First-principles data

Crystal; Case; Method; Remark; Energy of the transition state less that on the clean surface, both relative to the gas [eV]
reaction Ru(Me-amd)2(CO)2* → Ru(CH3NC(CH3)NCH2)(Me-amd)(CO)2* + H* on Ru(0001) precovered with 12.6 Si per nm²; 1.59 nm² cell, Me-amd: N,N'-dimethylacetamidinate; optB88-vdW//rev-vdW-DF2; "the same calculation in rev-vdW-DF2 missed its lab check on clean surfaces' barriers; the layer has a lower arrangement that the search missed; the surface itself rearranges; the search may have missed a lower arrangement of the layer; the clean surface was searched harder than the layer; it binds differently on the clean surface; the clean surface's cell may differ in width"; 3.59
reaction Co(acac)3* → Co(CH3C(O)CHC(CH2)O)(acac)2* + H* on Si-terminated CoSi2(111) precovered with 6.1 H per nm²; 1.49 nm² cell, acac: acetylacetonate; optB88-vdW//rev-vdW-DF2; "the same calculation in rev-vdW-DF2 missed its lab check on clean surfaces' barriers; it binds differently on the clean surface"; 0.01
step NH3* + F* → NH2* + HF* on Mo(321) with a preadsorbed F coverage of 10.8 nm⁻²; in-plane cell area 1.11 nm²; rev-vdW-DF2; "this method missed its lab check on clean surfaces' barriers; it binds differently on the clean surface"; 1.38
reaction N2H4* → 2 NH2* on Ir(111) precovered with 1.9 hfac per nm²; 1.61 nm² cell, hfac: hexafluoroacetylacetonate; r²SCAN+rVV10//rev-vdW-DF2; "the same calculation in rev-vdW-DF2 missed its lab check on clean surfaces' barriers; the barrier may be too low, as DFT didn't follow the whole path; the clean surface's cell may differ in width"; -0.42
the reaction NH3* → NH2* + H* on Rh(111) precovered with 1.3 hfac per nm²; 1.57 nm² cell, hfac: hexafluoroacetylacetonate; rev-vdW-DF2; "this method missed its lab check on clean surfaces' barriers; the clean surface's cell may differ in width"; -0.15
elementary step SiH2I2* → SiH2I* + I* on RuSi(110) (CsCl structure, Ru/Si termination) precovered with 12.3 F nm⁻²; in-plane cell area 0.97 nm²; optB88-vdW//rev-vdW-DF2; "the same calculation in rev-vdW-DF2 missed its lab check on clean surfaces' barriers; the layer has a lower arrangement that the search missed; the surface itself rearranges; counts from the reactant's rearranged layer; the top may be too high, as its layer is in a higher form than the reactant's; may include a further rebuilding of the surface; only an estimate, as no saddle converged; it binds differently on the clean surface; the clean surface's value is doubtful; further bonds break past the saddle"; 2.33
reaction NiCp(NO)* → Ni(cyclo[CCHCHCHCH])(NO)* + H* on Ni/Si-terminated NiSi(111) precovered with 1.9 (Cp) per nm²; in-plane cell area 1.54 nm²; optB88-vdW//rev-vdW-DF2; "the same calculation in rev-vdW-DF2 missed its lab check on clean surfaces' barriers; the clean surface's cell may differ in width"; -0.22
elementary step SiCl4* → SiCl3* + Cl* on CoSi(100) (Co/Si termination, CH2CHCH2 precoverage 3.4 nm⁻²); in-plane cell area 1.17 nm²; optB88-vdW//rev-vdW-DF2; "the same calculation in rev-vdW-DF2 missed its lab check on clean surfaces' barriers; the layer rearranges into a higher form than its reference, and a lower one may exist; it binds differently on the clean surface"; 0.57
reaction Al(CH3CH(CH2)CH3)3* → Al(CH3CH(CH2)CH3)2* + CH3CH(CH2)CH3* on Al/Ni-terminated NiAl(110) precovered with 1.8 dmap per nm²; 1.64 nm² cell, dmap: 1-dimethylamino-2-propoxide; rev-vdW-DF2; "this method missed its lab check on clean surfaces' barriers; the layer rearranges into a higher form than its reference, and a lower one may exist; the search may have missed a lower arrangement of the layer; it binds differently on the clean surface"; 1.11
SiH4* → SiH3* + H* on Ni-precovered, Si-terminated NiSi2(111) (13.0 Ni/nm²); in-plane cell area 1.15 nm²; rev-vdW-DF2; "this method missed its lab check on clean surfaces' barriers; it binds differently on the clean surface"; -2.05